Compound, Symmetry, System, Theory, Remark, Result
In4Pd5Zr, No. 123, "(101)-oriented surface, t_film = 13.0 Å", r2SCAN, -, surface energy γ 1.33 J/m^2
Pt2Nb, No. 139, "(110)-oriented surface, t_film = 7.2 Å", PBEsol+DMFT, -, calculated E_gap 0.00 eV
Mo4Ta5Hf, No. 123, "(110)-oriented surface, t_film = 6.8 Å", PBEsol, -, WF 4.68 eV
ordered Sn0.6Ge0.4Se2, No. 164, "Pb replacing Sn (site 2 of 2), 1 out of 9", HSEsol, -, D(E) averaged from about 0.4 eV below to about 0.4 eV above EF 0.257 states/eV per atom
Fr2Zn2Te3, C2/m, -, r²SCAN+D3(BJ), -, conduction-band effective mass 0.36 m₀
Zn7S5SeTe, No. 160, "neutral Zn vacancy (site 1 of 7), 42 atoms per supercell", LDA, -, calculated widest DOS gap near the Fermi level EF 1.049 eV; calculated gap between the highest occupied and lowest unoccupied levels 0.000 eV
Mo3Ti, No. 65, "neutral Ti-on-Mo antisite defect (next to 6 Mo and 2 Ti), 36 atoms per supercell", PBEsol, "doubtful: the average over energy may be far from the value at the Fermi level itself, and can even change the other way", D(E) averaged from about 0.4 eV below to about 0.4 eV above EF 0.892 states/eV per atom
Nb2Ru6B, Fm-3m, "(111) surface, 9.1 Å film", HSE12, -, WF 4.66 eV